* tetragonal FePt₃ (I4/mmm), (100) surface plane, 3.9 Å film: PBEsol+SOC net magnetic moment μ 1.06 μB/atom
* monoclinic CsMoO₃ (P2₁/m): DFT-HSE06 net magnetic moment μ 0.20 μB/atom
* monoclinic IrCo₅ (Cm): GAM net magnetic moment μ 1.54 μB/atom
* hexagonal Sr₃MnN₃ (P6₃/m), (0001) surface plane, 10.4 Å film: DFT-HSE06 net magnetic moment μ 0.14 μB/atom
* rhombohedral FeRh₄Si₂ (R3̄m), (0001) surface plane, 6.6 Å film: DFT-r2SCAN net magnetic moment μ 0.70 μB/atom
* Gd3CuO6 (P-1), (110) surface, 11.8 Å film: DFT-PBEsol net magnetic moment μ 2.10 μB/atom
* Ti3Co5Al2 (P4/mmm): WC net magnetic moment μ 0.17 μB/atom
* cubic FeRhCoGa (F4̄3m), (110) surface plane, 4.1 Å film: optPBE-vdW net magnetic moment μ 1.18 μB/atom
* Fe7InC2 (Fm-3m): DFT-PBEsol net magnetic moment μ 1.12 μB/atom
* tetragonal ordered Fe₃Si₀.₅Ge₀.₅ (P4/mmm): DFT-PBEsol net magnetic moment μ 1.24 μB/atom
* CrRh2Pt3 (Cm): MS-PBEl net magnetic moment μ 0.35 μB/atom
* tetragonal MgEr₂ (I4/mmm): DFT-PBEsol net magnetic moment μ 1.50 μB/atom
* Sc2MnGe2 (P4/mbm), (100) surface, 6.5 Å film: HISS (remark: not the ground state) net magnetic moment μ 0.98 μB/atom
* orthorhombic Mn₂CoAl₂B₂ (Cmmm): HSE12s (remark: doubtful: the run may have ended in a false, metastable or unconverged electronic or spin state) net magnetic moment μ 0.46 μB/atom
* Co4Ru2NiPdCu6 (Amm2): DFT-r2SCAN net magnetic moment μ 0.62 μB/atom
* Sr2CrO3 (Immm): DFT-PBEsol net magnetic moment μ 0.48 μB/atom
* tetragonal Co₂CuAl₃ (P4/mmm), (110) surface plane, 4.0 Å film: DFT-r2SCAN net magnetic moment μ 0.40 μB/atom
* orthorhombic EuCoO₃ (Pnma), (100) surface plane, 10.6 Å film: DFT-HSE06 net magnetic moment μ 1.40 μB/atom
* trigonal BaMnPtO₆ (P312), (112̄0) surface plane, 10.2 Å film: LDA+U net magnetic moment μ 0.22 μB/atom
* tetragonal Fe₄Pt (I4/m), (110) surface plane, 13.8 Å film: r²SCAN+rVV10 net magnetic moment μ 2.46 μB/atom
* orthorhombic Mn₃Ga₂Al (Cmmm), (100) surface plane, 3.8 Å film: DFT-r2SCAN net magnetic moment μ 1.91 μB/atom
* tetragonal MnIr₄ (I4/m), (110) surface plane, 4.2 Å film: DFT-PBEsol (remark: not the ground state) net magnetic moment μ 0.63 μB/atom
* TaCo5Al4 (P4/mmm), (101) surface, 8.2 Å film: DFT-PBEsol net magnetic moment μ 0.16 μB/atom
* tetragonal WCoPt₂ (I4/mmm): r²SCAN+rVV10 net magnetic moment μ 0.35 μB/atom